Q: What does BEEF-vdW give for La3Ga6Si5Ge (R3) (remark: doubtful: it includes the strain energy of another functional's geometry)?
A: The energy of mixing from LaGa2Ge2 and LaGa2Si2 in the P-3m1 structure is 0.167 meV/atom.